First-principles data

Crystal & System & Functional & Remark & Result \\
\hline
(110) face of silicon with every top atom singly terminated by hydrogen and a subsequent HCl loading of 2.4 nm⁻² & recoil ejection of SiHCl2 from the surface, single trajectory, recoil energy 6.352 eV, whole SiHCl$_2$ group kicked along the outward surface normal, 1 Si–Si bond to the surface, group's Si atom 1.19 Å below the topmost atom, 1.25 nm² cell, 0 K & r²SCAN molecular dynamics & - & ΔE$_{pot}$(t = 16.19 fs) 0.60 eV; ΔE$_{pot}$(t = 31.59 fs) 1.03 eV; ΔE$_{pot}$(t = 49.19 fs) 1.17 eV; ΔE$_{pot}$(t = 68.99 fs) 1.54 eV; ΔE$_{pot}$(t = 93.19 fs) 2.46 eV; ΔE$_{pot}$(t = 117.39 fs) 3.09 eV \\
clean W(211) surface & recoil ejection of W from the surface, outermost W atom (8 W–W bonds to the surface) given a recoil energy of 10.59 eV along the outward normal, 0.98 nm² cell, 0 K, single trajectory & r²SCAN molecular dynamics & - & ΔE$_{pot}$(t = 195.63 fs) 9.37 eV; ΔE$_{pot}$(t = 249.63 fs) 9.56 eV \\
(110)-oriented aluminum with 8.9 × 10¹⁴ oxygen atoms/cm² added to its bare surface & recoil ejection of O from the surface, 11.0 eV primary knock-on atom O in the topmost position, 2 O–Al bonds to the slab, directed along the normal toward vacuum, 0.90 nm² cell, 0 K, one simulation & r²SCAN molecular dynamics & - & ΔE$_{pot}$(t = 4.78 fs) 1.39 eV; ΔE$_{pot}$(t = 10.17 fs) 4.11 eV; ΔE$_{pot}$(t = 15.67 fs) 5.96 eV; ΔE$_{pot}$(t = 23.82 fs) 7.12 eV; ΔE$_{pot}$(t = 33.53 fs) 8.08 eV; ΔE$_{pot}$(t = 45 fs) 8.87 eV \\
HBr-dosed clean amorphous HfO$_2$, 10.0 HBr/nm² & recoil ejection of H3O from the surface, 0 K, 1.19 nm² cell, one trajectory, 6.074 eV kick of H$_3$O as one unit along the outward surface normal, not covalently bound, O 1.36 Å beneath the topmost atom & r²SCAN molecular dynamics & a learned potential made the glass & ΔE$_{pot}$(t = 6.65 fs) 0.22 eV; ΔE$_{pot}$(t = 13.52 fs) 0.54 eV; ΔE$_{pot}$(t = 20.25 fs) 0.75 eV; ΔE$_{pot}$(t = 26.98 fs) 0.92 eV; ΔE$_{pot}$(t = 34.29 fs) 1.18 eV; ΔE$_{pot}$(t = 41.39 fs) 1.55 eV \\
Cl-exchanged β-Si$_3$N$_4$(0001) (6.0 NH$_2$ and 6.0 NH per nm², 4.0 NH$_2$→Cl exchanges per nm²) & one impact of a neutral 25 eV Ar atom, perpendicular incidence, aimed 0.1 Å off the highest Si atom, path 0.53 Å from H (0.8 Å above the top) and 0.93 Å from N (at the top), substrate at 0 K, depths from the host's highest atom, positive downward, negative above & r²SCAN molecular dynamics & the total energy wasn't well conserved; one trajectory, not a mean & ΔE$_{pot}$(t = 35 fs) 7.02 eV; ΔE$_{pot}$(t = 46.2 fs) 14.90 eV; ΔE$_{pot}$(t = 92.8 fs) 12.18 eV; ΔE$_{pot}$(t = 107.6 fs) 9.99 eV; ΔE$_{pot}$(t = 120.8 fs) 8.48 eV; ΔE$_{pot}$(t = 146.6 fs) 8.59 eV \\